First-principles data

a single Hf adatom on monolayer h-BN
functional: r2SCAN+rVV10
distance to the nearest N atom (at the easiest hop's saddle): 2.38 Å
height above the clean surface's outermost atom (at the easiest hop's saddle): 2.40 Å
Bader charge (at the easiest hop's saddle): 0.35 e
magnitude of its Hirshfeld spin moment (at the easiest hop's saddle): 1.45 μB

a single S adatom on bare β-Si3N4(0001)
functional: r2SCAN+rVV10
remark: the adatom is metastable, as it's lower once it enters or rearranges the surface; the surface is metastable, as it has a lower form
distance to the nearest N atom (at its lowest site): 1.76 Å
height above the clean surface's outermost atom (at its lowest site): 1.03 Å
Bader charge (at its lowest site): -0.24 e
magnitude of its Hirshfeld spin moment (at its lowest site): 0.00 μB